Computed values

silicon (100)-(2×1) surface passivated with one OH and one H per dimer, OH groups in a line on one side of the dimer row, reaction O-H* + O-MoO2Cl* → (O)2MoO2* + HCl (later ligand exchange; following O-H* + MoO2Cl2 → O-MoO2Cl* + HCl; the grafted Mo is bonded to one O of the surface), 1.18 nm² cell / transition-state theory on HSE06-D3(BJ)//r2SCAN+rVV10 (remark: r2SCAN+rVV10 missed its lab check on barriers) / log10 of k in 1/s for the activated step at a temperature of 100 °C 1.4 / log10 of k in 1/s for the activated step at a temperature of 200 °C 3.6 / log10 of k in 1/s for the activated step at a temperature of 300 °C 5.0 / log10 of k in 1/s for the activated step at a temperature of 400 °C 6.1
H-terminated Si(001)-(2×1), reaction H* + H* → H2(g) (recombinative desorption) at neighbouring atoms of two dimers in one row (Ge-H and Ge-H), 2.36 nm² cell / transition-state theory on RPBE//r2SCAN+rVV10 (remark: r2SCAN+rVV10 missed its lab check on barriers) / log10 of k in 1/s for the activated step at a temperature of 400 °C 3.8 / log10 of k in 1/s for the activated step at a temperature of 600 °C 6.2 / log10 of k in 1/s for the activated step at a temperature of 800 °C 7.7 / log10 of k in 1/s for the activated step at a temperature of 1000 °C 8.8
hydroxylated α-cristobalite SiO2(101) with 4.9 single silanols per nm², reaction O-HfCl(OH)2* + H2O → O-Hf(OH)3* + HCl (co-reactant's ligand exchange; following O-H* + HfCl4 → O-HfCl3* + HCl and then O-HfCl3* + H2O → O-HfCl2(OH)* + HCl and then O-HfCl2(OH)* + H2O → O-HfCl(OH)2* + HCl; the grafted Hf is bonded to one O and one OH of the surface), 1.63 nm² cell / transition-state theory on rev-vdW-DF2//r2SCAN+rVV10 (remark: r2SCAN+rVV10 missed its lab check on barriers; the products lie above the transition state; the saddle may be that of another motion) / common logarithm of the rate constant in s⁻¹ for the adsorbed reactant to cross the barrier at 300 °C 7.2 / common logarithm of the rate constant in s⁻¹ for the adsorbed reactant to cross the barrier at 400 °C 8.0